At the r²SCAN level, Ba2Au3Sn4Sb in No. 115 shows a Fermi-level density of states of 0.33 per eV per atom.

At the r²SCAN+U level, MgMn4Ta4Nb4O24 in P1 shows an electron effective mass of 4.50 m_0.